Computed values

- zinc-blende gallium monoarsenide, sulfur-vacancy pair (S_As–V_As): hybrid DFT (HSE06) (remark: the host may rearrange around S_As–v_As(0); S_As–v_As can rearrange into a lower defect) metastable donor level (0/1+) above E_v 0.35 eV, metastable donor ionization energy (0/1+) 1.00 eV
- monoclinic hafnium dioxide, barium-zirconium pair (Ba_Hf–Zr_Hf): hybrid DFT (HSE06) (remark: the host may rearrange around Ba_Hf–Zr_Hf(0)) metastable acceptor ionization energy (1-/0) 1.61 eV, metastable acceptor level (1-/0) below E_c 4.07 eV
- wurtzite GaN [P63mc], interstitial F: DFT (r2SCAN) (remark: F_i can rearrange into a lower defect) metastable donor level (0/1+) above E_v 0.05 eV, metastable acceptor ionization energy (1-/0) 0.16 eV
- alpha-aluminium oxide, vacancy-hydrogen pair (V_O–H_i): hybrid DFT (HSE06) metastable triple donor level (2+/3+) above E_v 3.70 eV, metastable triple donor level (2+/3+) below E_c 4.40 eV, metastable acceptor ionization energy (1-/0) 6.93 eV, metastable acceptor level (1-/0) below E_c 1.17 eV, metastable double acceptor level (2-/1-) above E_v 7.80 eV, metastable double acceptor level (2-/1-) below E_c 0.30 eV
- InGaZnO4 [P2/m], N on O's site next to a vacancy of Zn, an ordered alloy: DFT (r2SCAN) (remark: N_O–v_Zn can rearrange into a lower defect) metastable double acceptor level (2-/1-) above E_v 0.73 eV
- beta-gallia, aluminum-nitrogen pair (Al_Ga–N_O): hybrid DFT (HSE06) (remark: Al_Ga–N_O(+3) has rearranged away from the named sites) metastable triple donor level (2+/3+) above E_v 1.77 eV, metastable triple donor level (2+/3+) below E_c 2.42 eV
- hexagonal La2O3 [P-3m1], Ge on La's site next to a vacancy of La: hybrid DFT (HSE06) (remark: the host may rearrange around Ge_La–v_La(0); Ge_La–v_La can rearrange into a lower defect) metastable acceptor ionization energy (1-/0) 1.67 eV, metastable acceptor level (1-/0) below E_c 3.64 eV
- hafnium zirconate [Pc], strontium-tantalum pair (Sr_Hf–Ta_Hf), compositionally ordered alloy: DFT (r2SCAN) (remark: some electrons of Sr_Hf–Ta_Hf(-5) may be the host's own; Sr_Hf–Ta_Hf(-5) may not be converged) metastable transition level (5-/4-) above E_v 4.52 eV
- baddeleyite (zirconium oxide), nitrogen-scandium pair (N_O–Sc_Zr): DFT (r2SCAN) metastable double acceptor level (2-/1-) above E_v 1.22 eV
- antiferrodistortive strontium titanium oxide, titanium monovacancy: hybrid DFT (HSE06) (remark: sensitive to the host's soft mode; the perfect host can distort, which the reference lacks; v_Ti can rearrange into a lower defect) metastable double acceptor level (2-/1-) above E_v 1.36 eV, metastable double acceptor level (2-/1-) below E_c 2.03 eV, metastable triple acceptor level (3-/2-) above E_v 1.59 eV, metastable triple acceptor level (3-/2-) below E_c 1.80 eV, metastable transition level (4-/3-) above E_v 0.63 eV, metastable transition level (4-/3-) below E_c 2.75 eV
- wurtzite aluminium nitride, germanium-oxygen pair (Ge_Al–O_N): hybrid DFT (HSE06) metastable double acceptor level (2-/1-) above E_v 5.22 eV, metastable double acceptor level (2-/1-) below E_c 0.37 eV
- rutile germanium oxide, fluorine-vacancy pair (F_O–V_O): DFT (r2SCAN) metastable triple donor level (2+/3+) above E_v 1.42 eV, metastable double donor level (1+/2+) above E_v 0.89 eV
- rutile titanium(IV) oxide, fluorine-vacancy pair (F_O–V_O): hybrid DFT (HSE06) (remark: sensitive to the host's soft mode; F_O–v_O(+3) may not be converged) metastable triple donor level (2+/3+) above E_v 3.20 eV, metastable triple donor level (2+/3+) below E_c 0.18 eV
- α-quartz SiO2 [P3221], interstitial Cu: DFT (r2SCAN) metastable donor level (0/1+) above E_v 5.47 eV
- hafnium(IV) silicate [I41/amd], fluorine-nitrogen pair (F_O–N_O): hybrid DFT (HSE06) (remark: the host may rearrange around F_O–N_O(-2)) metastable double acceptor level (2-/1-) above E_v 5.10 eV, metastable double acceptor level (2-/1-) below E_c 2.14 eV
- zinc-blende cadmium(II) telluride [F-43m], gallium-vacancy pair (Ga_Cd–V_Cd): hybrid DFT (HSE06) metastable donor level (0/1+) above E_v 0.44 eV, metastable donor ionization energy (0/1+) 1.07 eV, metastable acceptor ionization energy (1-/0) 0.22 eV, metastable acceptor level (1-/0) below E_c 1.30 eV